With LAK, we obtain for H_i in an a-HfO2 stack between TiN(001) electrodes with 5.2 O/nm² in excess (N = 8.6×10¹³ cm⁻², 2.4 Å from the electrode's outermost plane at interface 1) (remark: one site in one model; not checked against measurements) a formation energy with EF at the electrode Fermi level, relative to H2 molecules of -0.29 eV.